First-principles data

Formula	Space group	Case	Method	Average DOS within approximately ±0.4 eV of the Fermi level [states/eV per atom]
SnGe2Si	Cm, No. 8	R3m ordered phase, 75% dissimilar pairs	revTPSS	0.087